First-principles data

## ZrTiO4 (C2/m), (100) surface, 15.6 Å film
rigid-ion Morse (force field) results
surface energy γ: 1.28 J/m^2

## monoclinic Au4Pb2As3Sb (No. 8)
PET-MAD-S 1.6 (machine-learned potential) results
max. Γ phonon freq. (computed cell): 273.1 1/cm

## monoclinic Ni2Pt4GeSi5 (No. 6)
DFT (r2SCAN) results
remark: doubtful: it includes the strain energy of another functional's geometry
ΔHf: -0.46 eV atom⁻¹

## rhombohedral Hf9Si9C16P2 (No. 160), far pair
DFT (r2SCAN) results
remark: doubtful
net magnetic moment of the simulation cell (spin only): 0.466 Bohr magnetons
largest local magnetic moment (spin contribution): 0.021 Bohr magnetons
defect–defect interaction energy (negative if attractive): -0.087 eV

## rhombohedral Hg2Zn2Se2TeS (No. 160)
DFT (PBE) results
bulk modulus B0: 46 GPa

## ε-hafnium dihydride (No. 139), neutral point defect H(i), 48-atom cell, H-rich
DFT (r2SCAN) results
formation energy: 0.65 eV

## orthorhombic Ru5Ni (No. 31)
DFT (PBE) results
ΔHf: 0.07 eV atom⁻¹

## Nb2AlC MAX phase (P63/mmc), N substituting for C, 1 in 8
DFT (PBE) results
N(E) within ~0.4 eV of EF: 0.361 states/eV per atom

## rhombohedral AgNaBr2 (No. 166)
revTPSS results
calculated largest spacing between adjacent energy levels near the Fermi level: 2.323 eV
calculated highest occupied to lowest unoccupied eigenvalue gap: 2.323 eV

## YSc2AlN4 (C2/m), (010) surface, 6.4 Å film
DFT (PBE) results
EA: 2.16 eV

## InGaNAs (R3m), C substituting for N, 25% C
DFT (PBE) results
N(E) within ~0.4 eV of EF: 0.239 states/eV per atom

## beta-tin Si (I41/amd), neutral N interstitial, 32-atom cell
DFT (PBE) results
N(E) within ~0.4 eV of EF: 0.370 states/eV per atom

## trigonal In2AlSbAs2 (No. 156), (11-20) slab, 4.4 Å film
hybrid DFT (HSE06) results
ionisation energy: 5.60 eV

## tetragonal HgInGaTe4 (No. 82)
SCAN results
ΔHf: -0.32 eV atom⁻¹

## trigonal diniobium nitride (No. 164)
RPBE results
N(E) within ~0.4 eV of EF: 0.459 states/eV per atom

## MgCePd (P-62m), In substituting for Pd (9-fold site), 1 in 9
DFT (PBEsol) results
substitution energy E_sub: 1.10 eV

## monoclinic calcium metavanadate (No. 12), (110) slab, 10.3 Å film
DFT (PBEsol) results
calculated smallest valence-to-conduction band gap at the same k-point: 2.567 eV

## monoclinic Be12Ta (No. 12), neutral point defect Ta(Be) (14-fold site), 26-atom cell
revPBE results
N(E) within ~0.4 eV of EF: 0.184 states/eV per atom

## Hf3ZrO8 (I-42m), V substituting for Hf (site 2 of 2), 1 in 6
LAK results
net magnetic moment of the simulation cell (spin only): 1 Bohr magnetons
largest local magnetic moment (spin contribution): 0.966 Bohr magnetons

## rhombohedral MgAl (No. 166)
DFT (PBEsol) results
V/N: 19.1 Å³/atom

## ordered InSe0.5S0.5, neutral point defect S(Se) in a sheet, 36-atom cell, from the pure elements
PBE+D3 results
remark: doubtful: it includes the strain energy of another functional's geometry
formation energy: -0.24 eV

## BiSb3S3Te3 (Cm)
PBE+D3(BJ) results
calculated highest occupied to lowest unoccupied eigenvalue gap: 0.083 eV

## orthorhombic ordered Hf0.5Zr0.5C (No. 59), (010) slab, 9.3 Å film
DFT (PBEsol) results
WF: 4.02 eV

## hexagonal cesium cobalt trichloride (No. 194)
DFT (LDA) results
net magnetization: 0.60 μ_B/atom